* Cp2MoCl2/O₂ thermal ALD process for Mo on a Mo(110) surface, doses: 10 Pa for 2 s then 100 Pa for 10 s, with 5 s purges: a mean-field microkinetic model on r2SCAN+rVV10//rev-vdW-DF2 (worse than guessing on published processes) (remark: this model missed its lab check; the precursor already loosens a ligand as it lands; the model has no sink for the precursor's carbon, so any that stays limits growth; saturation is unsure, as dense layers rebuild the surface; no growth of Mo, with solid C favoured; that may be false, as this functional puts deposition too far uphill) net Mo GPC at 100 °C 0.00 atoms/nm², net Mo GPC at 200 °C 0.00 atoms/nm², net Mo GPC at 300 °C 0.00 atoms/nm²
* thermal MoSi₂ ALD on Si-terminated hexagonal MoSi₂(10-11) using a MoF₆/SiH₃CH₃ pulse sequence, doses: 10 Pa for 2 s then 100 Pa for 10 s, with 5 s purges: a mean-field microkinetic model on optB88-vdW//rev-vdW-DF2 (worse than guessing on published processes) (remark: this model missed its lab check; some by-products' volatility is assumed; saturation is unsure, as dense layers rebuild the surface; self-limited growth, off the film's composition, with solid C favoured; the amount may depend on the film's assumed reach) net Mo GPC at 300 °C 2.4 atoms/nm², net Si GPC at 300 °C 1.2 atoms/nm², net Mo GPC at 400 °C 3.4 atoms/nm², net Si GPC at 400 °C 3.0 atoms/nm²